Calculated properties

| compound | system | method | remark | Q_Bader (mean) of added Cl bound to 2 Hf [e] | mean length of the Cl-Hf bonds formed by added Cl with Hf coordination number 2 [Å] |
|---|---|---|---|---|---|
| otherwise bare amorphous HfO2 slab carrying 5.0 adsorbed HCl per nm² | in-plane supercell area: 1.20 nm2 | r2SCAN+rVV10 | a rebuilt layer, which a real surface needn't reach; one patch of a glass that a learned potential made | -0.69 | 2.633 |